Simulation summary

Calculations on the H3CO–Si(μ-S)Si(O)–OH dimer subjected to +0.5% strain with GGA-PBE yield a strain and crowding energy of 0.93 eV per dimer and an ionisation energy of 4.08 eV.

With GGA-PBE, we obtain for the H2N–Si(CH2)–Si–NH2 surface dimer a strain and crowding energy of 1.26 eV per dimer and an ionisation energy of 3.47 eV.

Calculations on the +0.5% strained Si surface made up of Cl-Si-Si-H dimers with GGA-PBE yield a strain and crowding energy of 0.05 eV per dimer and an ionisation energy of 5.29 eV.

With GGA-PBE, we obtain for the O-bridged dimer H3C-Si-O-Si-H (ε = +1.5%) a strain and crowding energy of 0.17 eV per dimer.

Calculations on the CH2-bridged silicon dimer terminated by HO (left) and NH2 (right) at a strain of +1% with GGA-PBE yield a strain and crowding energy of 0.10 eV per dimer and an ionisation energy of 3.92 eV.

Calculations on HO–Si(O)(O)–Si–CH3 dimers at +0.5% strain with GGA-PBE yield a strain and crowding energy of 0.56 eV per dimer and an ionisation energy of 4.24 eV.

Calculations on the F–Si(O)–S–Si–OH dimer under +1.5% strain with GGA-PBE yield a strain and crowding energy of 0.65 eV per dimer and an ionisation energy of 5.61 eV.

Calculations on the CH2-bridged dimer H2N–Si(O)–CH2–Si–OH subjected to +0.5% strain with GGA-PBE yield a strain and crowding energy of 0.70 eV per dimer and an ionisation energy of 3.98 eV.

With GGA-PBE, we obtain for a +1.5%-strained surface of H3CO–Si–Si–Br dimers a strain and crowding energy of 0.08 eV per dimer.

Calculations on the H2N–Si(μ-O)Si(NH)–OH dimer subjected to +0.5% strain with GGA-PBE yield a strain and crowding energy of 0.50 eV per dimer and an ionisation energy of 3.87 eV.

Calculations on the H3CO–Si(O)(O)–Si–CH3 surface dimer under +0.5% strain with GGA-PBE yield a strain and crowding energy of 0.78 eV per dimer.

Calculations on a +1.5%-strained surface of H2N–Si–Si–F dimers with GGA-PBE yield a strain and crowding energy of 0.14 eV per dimer and an ionisation energy of 4.61 eV.

With GGA-PBE, we obtain for H2N–Si–O–Si(NH)–H dimers a strain and crowding energy of 0.94 eV per dimer and an ionisation energy of 4.32 eV.

With GGA-PBE, we obtain for H–Si–S–Si(NH)–OCH3 surface dimer (ε = −1%) a strain and crowding energy of 1.18 eV per dimer and an ionisation energy of 4.07 eV.

Calculations on H–Si(NH)(O)–O–Si–OH dimers at +2% strain with GGA-PBE yield a strain and crowding energy of 0.43 eV per dimer.

Calculations on the Si(O)–Si dimer terminated by F (left) and CH3 (right) and strained by +1% with GGA-PBE yield a strain and crowding energy of 0.87 eV per dimer and an ionisation energy of 5.03 eV.

With GGA-PBE, we obtain for a surface with Cl-Si-O-Si(NH)-NH2 dimer units a strain and crowding energy of 0.74 eV per dimer.

With GGA-PBE, we obtain for H–Si(O)–CH2–Si–OCH3 dimers at +0.5% strain a strain and crowding energy of 1.21 eV per dimer and an ionisation energy of 3.84 eV.

Calculations on the NH-bridged dimer H2N–Si(O)–NH–Si–OH subjected to +1% strain with GGA-PBE yield a strain and crowding energy of 0.19 eV per dimer and an ionisation energy of 4.24 eV.

With GGA-PBE, we obtain for HO–Si–NH–Si(O)–OCH3 dimers at +0.5% strain a strain and crowding energy of 0.36 eV per dimer and an ionisation energy of 3.73 eV.

Calculations on HO–Si(NH)–NH–Si–NH2 dimers at −1% strain with GGA-PBE yield a strain and crowding energy of 0.97 eV per dimer and an ionisation energy of 3.16 eV.

Calculations on the H2N–Si(μ-S)Si(O)–OCH3 dimer subjected to +1% strain with GGA-PBE yield a strain and crowding energy of 0.82 eV per dimer and an ionisation energy of 4.00 eV.

Calculations on the dimerized surface with H–Si–O–Si(NH)–H bonding with GGA-PBE yield a strain and crowding energy of 1.03 eV per dimer.

With GGA-PBE, we obtain for the −1%-strained H2N–Si(O)–O–Si–NH2 dimer surface a strain and crowding energy of 0.43 eV per dimer and an ionisation energy of 3.90 eV.